Simulation summary

Formula, Symmetry, Functional, Remark, Bulk modulus [GPa]
In₃P₂As, "P-3m1, No. 164", MACE-MPA-0 (machine-learned potential), -, 73
Sc₂AlN₃, "P2/m, No. 10", SevenNet-l3i5 (machine-learned potential), -, 200
InGaAlN₃, "P3m1, No. 156", PBE, -, 155
AlGa₂BP₄, "P-42m, No. 111", PBEsol, -, 99
In₃Al₂GaN₆, "P31m, No. 157", PET-OMat-S (machine-learned potential), -, 144
In5GaAs2P4, Pm, MACE-MPA-0+D3(BJ) (machine-learned potential), -, 68
ordered In₀.₂₅Ga₀.₂₅Al₀.₅, "Pm, No. 6", PET-OMat-S (machine-learned potential), -, 50
ordered Cs₀.₅Na₀.₅F, "R-3m, No. 166", PBEsol, -, 30
Mg₂CdZnO₄, "P4/mmm, No. 123", PBEsol, -, 159
PbSnI₄, "P2/m, No. 10", PBE+D3(BJ), -, 14
AlIn₃SbAs₃, "R3m, No. 160", PBEsol, -, 53
In₂AlPSb₂, "Cm, No. 8", PBEsol, -, 54
Mg₂SiGeO₆, "R3, No. 146", MACE-MPA-0 (machine-learned potential), -, 176
Zr2Ti2NbN5, C2/m, MACE-MPA-0 (machine-learned potential), -, 260
Fe₂NiNO, "I4mm, No. 107", PET-OMat-S (machine-learned potential), doubtful: it relaxed to a cell whose proportions differ from the given one's by over 8%, 98
lutetium niobate (LuNbO₄), "P2₁, No. 4", MACE-MPA-0 (machine-learned potential), -, 179